DFT results

We ran r²SCAN on Sr2Au3ZnIn4 (space group P-4m2) and found that its electron occupation of the 5d subshell per gold atom is 9.7, its Au 5d-band center vs. EF (occupied states) is -4.84 eV, its electron occupation of the 3d subshell per zinc atom is 10, its Zn 3d-band center vs. EF (occupied states) is -7.46 eV, its electron occupation of the 5s subshell per indium atom is 1.4 and its In 5s-band center vs. EF (occupied states) is -5.57 eV.
We ran r2SCAN+U on CuCoMnO4 (space group P4122) and found that its Cu magnetic moment is -0.14 μ_B, its Co magnetic moment is 0.05 μ_B and its Mn magnetic moment is 2.85 μ_B.